Calculated properties

compound & space group & system & method & remark & result & observed \\
\hline
Ta2HfMgO8 & C2/c & - & HSE06 & - & static k value 19 & - \\
Ti3Hg2C2 & R-3m & - & r²SCAN & - & formation energy from the elements -0.7 eV/atom & - \\
Rb32AcTi7O31F & P1 & - & r2SCANh & - & V/N 22 Å3/atom & - \\
PtBa4O6(11-20) surface & R-3c & - & r²SCAN & - & ionization energy 2.7 eV & - \\
Hg2Pd5La(001) surface & I4/mmm & - & r²SCAN & - & γ_surf 1.0 J m-2 & - \\
NiMgY2O6 & P21/c & - & r²SCAN & - & formation energy from the elements -2.8 eV/atom & - \\
Sc9Cs2Te12 & P-31m & - & r²SCAN & - & magnetic moment per atom 0.0 Bohr magnetons per atom & - \\
Bi2Ca7S10 & P1 & - & G0W0 with spin-orbit coupling & - & calculated VBM–CBM gap 2.5 eV & - \\
SbBr3 & R-3 & Sn substitutional on Sb (Sn(Sb)) & r2SCAN+rVV10, against HSE06's band edges & - & dopant acceptor level above the VBM 1.47 eV; min(ET − EV, EC − ET) for the deepest defect level 1.47 eV & - \\
Ru5H & C2/m & - & r²SCAN & - & formation energy from the elements 0.1 eV/atom & - \\
ThSi3N(10-11) surface & P-3m1 & - & r²SCAN & - & γ_surf 1.2 J m-2 & - \\
TlPdTb & P-62m & interstitial H (H(i)) & r²SCAN & 4f moments left out & binding energy Eb of one inserted H atom 0.40 eV; volume change on inserting one H atom 3.5 Å^3; M_tot(host cell + one H atom) − M_tot(host cell) 0.00 μ_B & - \\
OsNaO3 & P21/m & - & r²SCAN & - & V/N 11 Å3/atom & - \\
AuBa3I5 & Pnma & - & r2SCAN+rVV10 & - & magnetic moment per atom 0.0 Bohr magnetons per atom & - \\
Ba5As3O12F & P63/m & - & r²SCAN & - & calculated VBM–CBM gap 5.0 eV & - \\
Zn2FeRuP4O14 & P-1 & - & HSE06 & - & calculated VBM–CBM gap 2.8 eV & - \\
Ta2SnO6 & P31m & - & r²SCAN & - & density 7.43 g/cc; formation energy ΔEcp relative to the most competing phases 95 meV atom⁻¹; E_coh 6.67 eV/atom & - \\
BiYSr3Se3 & I-43m & - & r²SCAN & - & formation energy from the elements -2.0 eV/atom & - \\
PtPd2Co2 & I4/mmm & - & r²SCAN & - & V/N 14 Å3/atom & - \\
PdFe3 & Fm-3m & - & r²SCAN & - & formation energy from the elements 0.0 eV/atom & - \\
CuAgLa2O2Se2 & Pccm & - & HSE06 & - & calculated VBM–CBM gap 2.3 eV & - \\
Mg4BiLiTe3 & R3m & - & HSE06 & - & calculated VBM–CBM gap 2.1 eV & - \\
Ca4Ba3H12BrCl & P-6 & - & HSE06 & - & calculated minimum vertical gap between the valence and conduction bands 4.27 eV; calculated band-gap energy (incl. SOC) 4.15 eV & - \\
smirnite (Bi2O5Te) & - & - & r2SCAN+rVV10 & - & density 7.97 g/cc; formation energy ΔEcp relative to the most competing phases -14 meV atom⁻¹; E_coh 4.06 eV/atom & density = 7.78 g/cm³ (smirnite, specific gravity) \\
Bi2Au5Sb4(112) surface & C2/c & - & r2SCAN+D4 & - & γ_surf 0.6 J m-2 & - \\
WTiHf2C4 & P2/m & - & r²SCAN & - & modulus of rigidity (G) 212 GPa; E 510 GPa & - \\
MgLi2SiTe4 & Pmn21 & - & the study of doping limits (r2SCAN, against HSE06's band edges) & - & VBM-referenced Fermi energy at the hole-doping limit 0.59 eV; n-type doping limit below the CBM 1.00 eV; lower of the two doping limits, each measured into the gap from its band edge 0.59 eV & - \\
MnP-type NiGe & - & - & r2SCAN-L & - & calculated VBM–CBM gap 0.0 eV & - \\
OsZrB & P-62m & - & r²SCAN & - & V/N 13 Å3/atom & - \\
Dy2CF2 & P-3m1 & - & HSE06 & 4f levels left out & calculated minimum vertical gap between the valence and conduction bands 2.04 eV & - \\
PtTa3Ge2C & Fd-3m & - & r²SCAN & - & bulk modulus 227 GPa & - \\
Ta2ZnC & P-3m1 & - & PBEsol & - & formation energy from the elements -0.5 eV/atom & - \\